Simulation summary

According to rev-vdW-DF2//r2SCAN+rVV10, the reaction O-SiHCl2* + H2O2 → O-SiCl2(OH)* + H2O (oxidant's insertion; following O-H* + SiHCl3 → O-SiHCl2* + HCl; the grafted Si is bonded to one O of the surface) on low-cristobalite SiO2(101) carrying 4.9 single (Q³) SiOH groups per 100 Å² (1.63 nm² cell) (remark: not checked against measurements) has a reactant adsorption energy (negative if bound) of -0.66 eV, a ΔE_rxn (separated reactants → separated products) of -4.64 eV, a ΔE (separated reactants → adsorbed products, before desorption) of -4.77 eV and an energy required to desorb the gaseous product of 0.13 eV.